Computed values

Compound, Symmetry, System, Functional, Remark, Result
clean Ru(0001), -, "band of the antisymmetric Ru-N stretch of N bonded to two C and two Ru (mixed with the skeletal bend at N bonded to two C and two Ru; one mode per cell) at the reacting site after the step NMe2* → MeN=CH2* + H* (earlier: NMe2 is adsorbed alone), A_cell = 1.0 nm²", r2SCAN+rVV10, such values missed their lab check in r2SCAN+rVV10; the product may have lower forms, harmonic wavenumber 391 cm-1; harmonic wavenumber with D in place of H 363 cm-1
Q³ α-cristobalite SiO₂(101) surface (4.9 SiOH nm⁻²), -, "band of the rock of CH3 bonded to Si (the 3rd highest in wavenumber of 3 such; one mode per cell) at the reacting site before the step O-SiMe3* + GaMe3 → O-GaMe2* + SiMe4 (earlier: SiMe3(NMe2) binds at O-H and loses NMe2 as HNMe2), A_cell = 1.6 nm²", r2SCAN+rVV10, "such values missed their lab check in r2SCAN+rVV10; less sure, as it couples to atoms that were held", harmonic wavenumber 665 cm-1; harmonic wavenumber with D in place of H 501 cm-1
β-Si3N4(0001) with 6.0 NH2 and 6.0 NH per nm², -, "gain peak (mostly the symmetric N-H stretch of hydrogen-bonded NH2 bonded to Ru and Si) in the infrared difference spectrum (after less before, reacting groups only, field normal to the surface, 20 cm-1 line width) of the step Ru(dmbd)(CO)3 → Ru(dmbd)(CO)2* + CO (dmbd = 2,3-dimethylbutadiene), 1.5 nm² cell", r2SCAN+rVV10, such values missed their lab check in r2SCAN+rVV10; the product may have lower forms, harmonic wavenumber 3373 cm-1
HfZrO₄, No. 7, "oxygen vacancy complexed with carbon on the oxygen site, polar orthorhombic phase, Hf and Zr in alternate (001) planes, charge +3, at a 3-fold site of O, C1 symmetry, local vibrational mode: the only one, mainly a stretch of O-C", PBEsol at r2SCAN's lattice, "its lab check passed, but had no case like this", harmonic wavenumber 1043 cm-1
bare Mo(110), -, "band of the C-O stretch of O bonded to C and two Mo (the lower in wavenumber of 2 such; one mode per cell) at the reacting site after the step CoCp(CO)2 → Co(C5H5)(CO)* + CO*, 1.1 nm² cell", rev-vdW-DF2, such values missed their lab check in r2SCAN+rVV10; the product may have lower forms, harmonic wavenumber 1081 cm-1
InP, -, "interstitial hydrogen atom complexed with magnesium on the indium site, charge 0, C3v symmetry, local vibrational mode: the highest of 8, mainly a stretch of P-H", HSE06 at r2SCAN's lattice, the cell may be too small, "harmonic wavenumber (64-site cell, one k-point) 2506 cm-1"
BN, No. 216, "interstitial hydrogen atom complexed with a boron vacancy, charge -2, C3v symmetry, local vibrational mode: the only one, mainly a stretch of N-H", HSE06 at r2SCAN's lattice, -, harmonic wavenumber 2902 cm-1
amorphous InGaZnO₄ with 6.9 OH/nm², -, "band of the Ga-O stretch of O bonded to Ga and Si (mixed with the symmetric Si-C stretch of CH3 bonded to Si; Si-O stretch of O bonded to Ga and Si; one mode per cell) at the reacting site before the step O-H* + O-SiMe2(NMe2)* → (O)2SiMe2* + HNMe2 (earlier: SiMe2(NMe2)2 binds at O-H and loses NMe2 as HNMe2), A_cell = 1.2 nm²", rev-vdW-DF2, "such values missed their lab check in r2SCAN+rVV10; one small patch, and a learned potential made the glass", harmonic wavenumber 496 cm-1
GaN, -, "interstitial nitrogen complexed with aluminum on the gallium site, charge +1, Cs symmetry, local vibrational mode: the 6th highest of 6, in a phonon gap", r²SCAN, "its lab check passed, but had no case like this", harmonic wavenumber 392 cm-1
HfSiO₄, No. 141, "interstitial hydrogen atom complexed with lanthanum on the hafnium site, charge 0, C1 symmetry, local vibrational mode: the highest of 4, mainly a stretch of O-H", PBEsol at r2SCAN's lattice, "rough, as the stretch pulls hard on its neighbours", "harmonic wavenumber (96-site cell, one k-point) 2751 cm-1"
hydroxylated (1̄11) surface of monoclinic HfO₂ with 2.3 terminal OH/nm² and 2.3 bridging OH/nm², -, "band of the O-H stretch of hydrogen-bonded OH bonded to two Hf (one mode per cell) at the reacting site after the step O-H* + RuCp2 → O-Ru(C5H5)* + CpH, A_cell = 1.3 nm²", r2SCAN+rVV10, such values missed their lab check in r2SCAN+rVV10; the product may have lower forms, harmonic wavenumber 3275 cm-1; harmonic wavenumber with D in place of H 2387 cm-1
Si(110) with adsorbed H covering the rest of the surface, -, "band of the bend of SiH bonded to three Si (2 modes per cell) at the reacting site before the step Cl* + H* → HCl(g) (at two top atoms that face each other across a trough (Ge-Cl and Ge-H)), A_cell = 1.3 nm²", PBEsol, -, harmonic wavenumber (intensity-weighted mean) 586 cm-1